DFT results

Q: What does optB86b-vdW give for Ga2Al2N3P (space group No. 35) (remark: doubtful: the gap is so narrow that the bands may be inverted)?
A: The effective mass of electrons is 0.27 mₑ.

Q: What does r²SCAN give for MoWNb2S4Se4 (space group Pmm2) (remark: doubtful: it includes the strain energy of another functional's geometry)?
A: The mixing energy relative to MoNbS2Se2 and WNbS2Se2 in the P-6m2 structure is -1.487 meV per atom.

Q: What does HSE06 give for Ca2CoO3 (space group Immm)?
A: The theoretical E_gap is 2.50 eV.

Task: estimate the HSE06 result for LiLa2CuO2S2 (space group P-4m2) (+1.6% biaxial strain in the (100) plane).
Answer: theoretical E_g (direct) 3.240 eV